Computed values

Task: estimate the r2SCAN+rVV10//rev-vdW-DF2 result for AlHCl2* → AlHCl* + Cl* on Al/Ru-terminated RuAl(110) (remark: this method puts whole depositions too far uphill; the slab's lower magnetic state isn't used).
Answer: reaction energy (each species adsorbed separately) -0.20 eV

Q: What does rev-vdW-DF2 give for the surface reaction CH3OH_ads → CH3O_ads + H_ads on Ir(211) with 9.1 × 10¹⁴ cm⁻² of preadsorbed CO (periodic surface cell of 1.09 square nanometres) (remark: not checked against measurements)?
A: The reaction energy (each species adsorbed separately) is 0.43 eV.

Q: What does RPBE//rev-vdW-DF2 give for splitting of chemisorbed AlHF2 into adsorbed AlF2 and a hydrogen adatom on Al-terminated NiAl(100) (remark: this method puts whole depositions too far uphill)?
A: The reaction energy (each species adsorbed separately) is -0.14 eV.

Task: estimate the r2SCAN+rVV10//rev-vdW-DF2 result for the reaction Hf(N(CH3)2)3(NH3)* → Hf(N(CH3)2)2(NH3)* + N(CH3)2* on Hf/N-terminated HfN(100) (remark: this method puts whole depositions too far uphill).
Answer: reaction energy (each species adsorbed separately) -0.49 eV

Q: What does RPBE//rev-vdW-DF2 give for the reaction Mo(Cp)* → Mo(cyclo[CCHCHCHCH])* + H* on Si-terminated Mo5Si3(110) (remark: this method puts whole depositions too far uphill)?
A: The reaction energy (each species adsorbed separately) is 0.93 eV.

Q: What does r2SCAN+rVV10//rev-vdW-DF2 give for splitting of chemisorbed CH3N(CH2)CH3 into adsorbed CH3N(CH2)CH2 and a hydrogen adatom on Al-terminated Ni2Al3(10-11) (remark: not checked against measurements)?
A: The reaction energy (each species adsorbed separately) is -0.45 eV.

Task: estimate the optB88-vdW//rev-vdW-DF2 result for the surface reaction between Al(CH3)3Cl* and Rh(PF3)2* giving Rh(CH3)(PF3)2* and Al(CH3)2Cl* on rhodium (100) (remark: this method puts whole depositions too far uphill; a ligand is bound by another atom than usual; a bond is so stretched that an adsorbate may be little more than its pieces).
Answer: reaction energy (each species adsorbed separately) -1.18 eV

Q: What does HSE06-D3(BJ)//r2SCAN+rVV10 give for the reaction O-H* + ZnMe2 → O-ZnMe* + CH4 (first ligand exchange) on hydroxylated monoclinic HfO2(-111), with 2.3 terminal OH and 2.3 bridging OH per nm² (computational cell spanning 1.31 nm^2) (remark: not checked against measurements; the reference surface relaxed to a lower form)?
A: The reaction energy (from the separated reactants to the separated products) is -1.49 eV, the reaction energy (from the separated reactants to the adsorbed products, before desorption) is -1.69 eV and the desorption energy of the gaseous product is 0.20 eV.

Q: What does r2SCAN+rVV10//rev-vdW-DF2 give for the reaction SiH2F2* → SiHF2* + H* on Si-terminated HfSi(210) (axes b < c < a) (remark: not checked against measurements)?
A: The reaction energy (each species adsorbed separately) is 0.38 eV.

Task: estimate the optB88-vdW//rev-vdW-DF2 result for the reaction AlH(N(CH3)2)* → Al(N(CH3)2)* + H* on Al-terminated D023-ZrAl3(110) (remark: this method puts whole depositions too far uphill).
Answer: reaction energy (each species adsorbed separately) 0.37 eV